Q: What does a model fitted to full electron-phonon transport (PBEsol, on bands fitted to HSE06's, with spin-orbit coupling) give for chalcopyrite As2BeSn?
A: The best power factor with electrons, as a mean over directions, by a model fitted to full matrix elements is 19 μW/(cm K²).

Q: What does a model fitted to full electron-phonon transport (PBEsol, on bands fitted to HSE06's) give for CdAs2O6 in P-31m?
A: The best power factor with electrons, as a mean over directions, by a model fitted to full matrix elements is 3.1 μW/(cm K²).

Q: What does a model fitted to full electron-phonon transport (PBEsol, on bands fitted to HSE06's) give for NdInO3 (neodymium indate) in #62?
A: The best power factor with electrons, as a mean over directions, by a model fitted to full matrix elements is 2.4 μW/(cm K²).

Q: What does a model fitted to full electron-phonon transport (PBEsol, on bands fitted to HSE06's) give for Ba3Ag2S4 in C2/m?
A: The best power factor with electrons, as a mean over directions, by a model fitted to full matrix elements is 2.0 μW/(cm K²).